DFT results

1. MgZnSiO4 (space group Imma, #74): PBEsol lattice constant a 5.704 Å, lattice constant b 5.786 Å, lattice constant c 8.113 Å
2. GeCrTe3, sheet: PBEsol ionization energy 4.87 eV